First-principles data

crystal  space group  system  functional  result
HfTiSe4  Pmn21, No. 31  lattice fixed to that of HfTiS4  TPSS  electronic DOS in a window of about ±0.4 eV centered on the Fermi energy 0.281 states/eV per atom
Pt6MgAl  Fm-3m, No. 225  -  DFT (r2SCAN)  electronic DOS in a window of about ±0.4 eV centered on the Fermi energy 0.638 states/eV per atom; highest zone-center phonon frequency of the computed cell 284.0 cm⁻¹; E_mix (ref. Pt3Al and Pt3Mg, both I4/mcm) 0.731 meV/atom